{"compound": "P2S2Se", "space_group": "Immm", "method": "r²SCAN", "electronic density of states near the Fermi level (within about 0.2 eV) [states/eV per atom]": 0.265}
{"compound": "Fe5Co2Pt2Ni", "space_group": "P4mm, #99", "system": "+1.2% biaxial strain in the (100) plane", "method": "SevenNet-l3i5 (machine-learned potential)", "volume [Å³/atom]": 12}
{"compound": "Sc3In3WO12", "space_group": "R3, #146", "method": "PBEsol", "ΔEf [eV atom⁻¹]": -2.6}
{"compound": "Fe2Co", "space_group": "P-3m1, #164", "method": "vdW-DF2", "electronic density of states near the Fermi level (within about 0.2 eV) [states/eV per atom]": 0.599, "average Fermi velocity [10⁵ m/s]": 4.338, "electron spin polarization in an energy window around EF [%]": -51.67, "largest local magnetic moment (spin contribution) [μB]": 2.545}
{"compound": "C4H4N8O2", "space_group": "P21/c, #14", "system": "+2.4% uniaxial strain along [001]", "method": "rVV10", "CBM effective mass [m₀]": 5.42}
{"compound": "BaCuSb", "space_group": "P63/mmc, #194", "method": "HSE06", "calculated energy gap [eV]": 0.2}
{"compound": "TiZrTaSe6", "space_group": "P3m1", "system": "-3% biaxial strain in the (0001) plane", "method": "rVV10", "volume [Å³/atom]": 23}
{"compound": "Au2Ga", "space_group": "P63/mmc, #194", "method": "PBEsol", "electronic density of states near the Fermi level (within about 0.2 eV) [states/eV per atom]": 0.308}
{"compound": "Ca6Cd2N", "space_group": "Fm-3m, #225", "system": "-1% biaxial strain in the (111) plane", "method": "PBEsol", "volume [Å³/atom]": 27}
{"compound": "BaBi2HfO6", "space_group": "R3", "system": "on the lattice of SrBi2HfO6", "method": "r²SCAN", "calculated minimum vertical band gap [eV]": 3.390}
{"compound": "Co2Au3In2Bi", "space_group": "Pmm2", "method": "PBEsol", "net magnetization [Bohr magnetons per atom]": 0.4}
{"compound": "SrTiF6", "space_group": "R-3m", "method": "HSE06", "remark": "doubtful: it includes the strain energy of another functional's geometry", "ΔEf [eV atom⁻¹]": -3.8}
{"compound": "BaIn2O4", "space_group": "I4/mmm", "system": "on the lattice of SrIn2O4", "method": "rev-vdW-DF2", "elastic stiffness constant C13 [GPa]": 113.0, "elastic stiffness constant C33 [GPa]": 300.9, "elastic stiffness constant C44 [GPa]": 30.80, "ν (Hill average)": 0.350}
{"compound": "ZnAu5P", "space_group": "P4/mmm, #123", "method": "r²SCAN", "volume [Å³/atom]": 17}
{"compound": "WSnS2Se2", "space_group": "P-3m1, #164", "method": "HSE06", "remark": "doubtful: it includes the strain energy of another functional's geometry", "ΔEf [eV atom⁻¹]": -0.3}
{"compound": "Sc4SbTeSeS", "space_group": "P2/m, #10", "method": "PBEsol", "volume [Å³/atom]": 21}
{"compound": "PbGe2C", "space_group": "P3m1, #156", "system": "on the lattice of SnGe2C", "method": "r²SCAN", "electronic density of states near the Fermi level (within about 0.2 eV) [states/eV per atom]": 0.277}
{"compound": "Cu2CdPbS3Te", "space_group": "Cm, #8", "method": "PET-OMat-S (machine-learned potential)", "bulk modulus B0 [GPa]": 53}
{"compound": "MnAuCu", "space_group": "I4mm", "method": "PBEsol", "bulk modulus B0 [GPa]": 150}
{"compound": "Hf4TeSe3", "space_group": "C2, #5", "method": "r²SCAN", "minimum first-shell coordination distance d_min of Se [angstrom]": 2.702, "maximum first-shell bond length around selenium [angstrom]": 2.777}
{"compound": "MgZr6Al", "space_group": "Cmmm, #65", "system": "Cmmm order", "method": "PET-OMAD-S (machine-learned potential)", "ΔEf [eV atom⁻¹]": -0.2}
{"compound": "AcAuTeO6", "space_group": "P312", "system": "on the lattice of AcCuTeO6", "method": "mBEEF", "remark": "doubtful: a missing or small moment may come from starting with too little spin, or none", "electronic density of states near the Fermi level (within about 0.2 eV) [states/eV per atom]": 0.898}
{"compound": "Ti3ZrBi2P2", "space_group": "P3m1", "system": "on the lattice of Hf3ZrBi2P2", "method": "r²SCAN", "bulk modulus B0 [GPa]": 72}
{"compound": "ThOI2", "space_group": "R3m, #160", "method": "SevenNet-l3i5+D3(BJ) (machine-learned potential)", "volume [Å³/atom]": 28}
{"compound": "Nb5W4Co", "space_group": "P4/mmm, #123", "method": "r²SCAN", "volume [Å³/atom]": 16}
{"compound": "Ti4NbCu3", "space_group": "P4/mmm, #123", "method": "MS1", "net magnetization [Bohr magnetons per atom]": 0.3}
{"compound": "Co4CO", "space_group": "Fdd2, #43", "system": "on the lattice of Co4CN", "method": "PBEsol", "average nearest-neighbor distance [angstrom]": 1.849, "mean bond length between the O site and its 6 nearest neighbours [angstrom]": 1.898}
{"compound": "C6F6", "space_group": "P21/c", "method": "r2SCAN+D3(BJ)-ATM", "ΔEf [eV atom⁻¹]": -1.0}
{"compound": "MnRu5Si4", "space_group": "P4/mmm, #123", "method": "LDA", "remark": "not the ground state; doubtful", "electron spin polarization in an energy window around EF [%]": 47.44}
{"compound": "PtS", "space_group": "P42/mmc", "system": "-1.5% biaxial strain in the (001) plane", "method": "LDA", "elastic strain energy [meV/atom]": 4.123, "⟨σ∥⟩ (tension positive) [GPa]": -2.440}
{"compound": "CdSnZn2O4", "space_group": "P2/m", "method": "r²SCAN", "crystal density [g/cm^3]": 7.278, "average nearest-neighbor distance [angstrom]": 2.191, "unit cell dimension a [angstrom]": 5.526, "unit cell dimension b [angstrom]": 3.236, "unit-cell parameter c [angstrom]": 5.728, "∠(a, c) of the conventional cell [degrees]": 108.5}
{"compound": "Cu3AgZn2Si2S8", "space_group": "C2, #5", "method": "HSE06", "calculated energy gap [eV]": 2.5}